Calculated properties

Calculations on the SiH2(NH2)-H cluster modelling H-rich nitride or polysilazane, with its Si-H bond oxidized by H2O2 in aqueous solution (3 additional explicit water molecules, 1 M etchant, stepwise oxidation) with DLPNO-CCSD(T)/CBS//B3LYP-D4 plus ωB97M-V/SMD solvation (remark: this method missed its lab check; probably overstates the barrier, as another protonated group would leave first) yield an activation free energy at 25 °C (largest rise from the reactants or any earlier minimum) of 82.3 kJ/mol and a log10(k_Eyring/s⁻¹) per bond at 25 °C with 1 mol/L etchant of -1.6. With PBE0-D3(BJ)/SMD//B3LYP-D4, we obtain for the aqueous oxidation of the Ge-Ge bond of Ge(OGeH3)2(GeH3)-GeH3 (a cluster model of germanium under its native oxide) by H2O2 (3 further explicit waters, etchant at 1 mol/L, multistep oxidation) (remark: this method missed its lab check; ωB97M-V's barriers for Ge and SiGe are far above those from measured etch rates) an activation free energy at 25 °C (largest rise from the reactants or any earlier minimum) of 119.9 kJ/mol and a log10(k_Eyring/s⁻¹) per bond at 25 °C with 1 mol/L etchant of -8.2.